First-principles data

B2GP-PLYP-D3(BJ)//ωB97X-D3(BJ) predicts that the gas-phase dissociation ZnCl(O2CH) → Zn(O2CH) + Cl (remark: not checked against measurements) has a bond strength (BDE, 0 K) of 4.32 eV. PBE0-D3(BJ)//ωB97X-D3(BJ) gives the gas-phase dissociation ZnEt2(OMe2) → ZnEt2 + Me2O (remark: not checked against measurements) a bond strength (BDE, 0 K) of 0.25 eV. B2GP-PLYP-D3(BJ)//ωB97X-D3(BJ) gives the gas-phase dissociation MeOH → CH2OH + H (parent molecule: methanol) (remark: not checked against measurements) a bond strength (BDE, 0 K) of 3.98 eV. CCSD(T)//ωB97X-D3(BJ) predicts that the InCl + AsH<sub>3</sub> dissociation channel of the isolated InCl(AsH<sub>3</sub>) molecule (remark: not checked against measurements) has a bond strength (BDE, 0 K) of 0.12 eV. CCSD(T)//ωB97X-D3(BJ) gives the reaction RuClBr<sub>2</sub>(g) → RuClBr(g) + Br(g) (remark: not checked against measurements) a bond strength (BDE, 0 K) of 1.91 eV. PBE0-D3(BJ)//ωB97X-D3(BJ) gives the gas-phase bond fission of RuCl(NH2) yielding Ru(NH2) + Cl (remark: not checked against measurements) a bond strength (BDE, 0 K) of 4.13 eV. r2SCAN-D4//ωB97X-D3(BJ) gives the reaction AsCl<sub>2</sub>(SH)(g) → AsCl(SH)(g) + Cl(g) (remark: not checked against measurements) a bond strength (BDE, 0 K) of 3.14 eV. CCSD(T)//ωB97X-D3(BJ) gives the reaction PdOBr(g) → PdO(g) + Br(g) (remark: not checked against measurements) a bond strength (BDE, 0 K) of 2.62 eV. ωB97M-V//ωB97X-D3(BJ) gives the gas-phase dissociation SiEtF → SiEt + F (remark: not checked against measurements) a bond strength (BDE, 0 K) of 6.37 eV. r2SCAN-D4//ωB97X-D3(BJ) gives the reaction TaOF<sub>3</sub>(g) → TaOF<sub>2</sub>(g) + F(g) (remark: not checked against measurements) a bond strength (BDE, 0 K) of 6.59 eV. PBE0-D3(BJ)//ωB97X-D3(BJ) gives the gas-phase dissociation HfEt(NMe2)3 → HfEt(NMe2)2 + NMe2 (remark: not checked against measurements) a bond strength (BDE, 0 K) of 4.05 eV. r2SCAN-D4//ωB97X-D3(BJ) gives the Y(NH<sub>2</sub>) + NH<sub>2</sub> dissociation channel of the isolated Y(NH<sub>2</sub>)<sub>2</sub> molecule (remark: not checked against measurements) a bond strength (BDE, 0 K) of 3.91 eV.